crystal & space group & case & method & remark & result \\
\hline
hcp iron & - & (11-20) biaxial strain, ε = +0.75% & PET-OMat-S (machine-learned potential) & without LO-TO splitting & highest-frequency Γ mode without LO–TO splitting 266 cm⁻¹ \\
LaNiN & P42/mmc & - & rSCAN & - & D(E) averaged from about 0.2 eV below to about 0.2 eV above E$_{F}$ 0.400 states/eV per atom \\
monoclinic In$_{2}$K$_{3}$I$_{5}$ & C2/m & - & PBEsol & - & aggregate shear-wave velocity V$_{S}$ 1.254 km s⁻¹; Debye temperature from elastic constants 120.4 K \\
MgCdSSe & R3m & -2.25% biaxial strain in the (0001) plane & PBEsol+D3 & - & total energy per atom referenced to zero strain 7.827 meV per atom; average in-plane stress (tensile positive) -2.198 GPa \\
MgZn5O6 & P-3m1 & - & PBEsol & - & hole effective mass (harmonic mean over directions) 1.081 m_e; G$_{VRH}$ 74.06 GPa; VRH Young's modulus 195.6 GPa; single-crystal elastic constant C11 294.1 GPa; single-crystal elastic constant C12 130.7 GPa \\
trigonal AlInY$_{2}$N$_{4}$ & P3m1 & - & PET-OMAD-S (machine-learned potential) & - & single-crystal elastic constant C44 25.22 GPa; ν$_{VRH}$ 0.388; longitudinal sound speed in the polycrystalline material 5.697 km s⁻¹; aggregate shear-wave velocity V$_{S}$ 2.435 km s⁻¹; Debye temperature from elastic constants 329.3 K \\
trigonal ZnBeHgTe$_{3}$ & P3m1 & - & TASK & - & computed bandgap 1.58 eV \\
orthorhombic Zn$_{2}$AsN$_{3}$ & Cmc2$_{1}$ & - & LDA & - & hole effective mass (harmonic mean over directions) 0.918 m_e \\
tetragonal GaCd$_{2}$LiTe$_{4}$ & I-42m & - & PBEsol & - & wavenumber of the lowest-lying optical phonon at the Brillouin zone centre (negative if imaginary) 39.17 cm⁻¹ \\
monoclinic CdZnMg$_{2}$Te$_{4}$ & Pm & - & PBEsol & - & computed bandgap 1.46 eV \\
monoclinic Al$_{5}$Ni & C2/m & - & optB86b-vdW & - & D(E) averaged from about 0.2 eV below to about 0.2 eV above E$_{F}$ 0.390 states/eV per atom \\
Ti3CoIr2Al6 & Cmmm & - & r2SCAN & - & volume 14.5 Å^3/atom \\
cubic dicalcium stannide & - & - & r2SCAN & without LO-TO splitting & highest-frequency Γ mode without LO–TO splitting 177 cm⁻¹ \\
rhombohedral HgHfSe$_{2}$ & R-3m & - & vdW-DF3-opt1 & - & computed minimum direct band gap 0.371 eV \\
L12 Pd$_{3}$Ti & - & -1.5% axial strain in the [111] direction & PBEsol & - & total energy per atom referenced to zero strain 3.330 meV per atom; uniaxial tensile stress (negative in compression) -4.972 GPa \\
rhombohedral LiScSe$_{2}$ & R3m & - & r2SCAN & - & calculated density 3.828 g/cc; mean nearest-neighbour distance 2.573 Å; cell length a 3.875 Å; lattice parameter c 21.00 Å; average distance from the Li site to its 4 nearest neighbors 2.610 Å \\